r2SCAN + transition-state theory with r2SCAN vibrations run on Al₃Hf [I4/mmm, No. 139], D0_22 structure, 0.2 at.% excess Hf (remark: this method missed its lab check on diffusion in compounds; a lower path may exist) finished: activation energy for net-transport (non-tracer) diffusion of Hf in the basal plane at 300 °C = 2.61 eV, lg(D⊥c/(cm²/s)) of Hf, net-transport non-tracer diffusivity, T = 100 °C = -39.6, lg(D⊥c/(cm²/s)) of Hf, net-transport non-tracer diffusivity, T = 300 °C = -27.3, lg(D⊥c/(cm²/s)) of Hf, net-transport non-tracer diffusivity, T = 400 °C = -23.9, pre-exponential factor of the net-transport (non-tracer) diffusion coefficient of Hf in the basal plane = 4e-05 cm²/s, activation volume of the non-tracer, net-transport diffusivity of Hf within the ab plane = 0.34 atomic volumes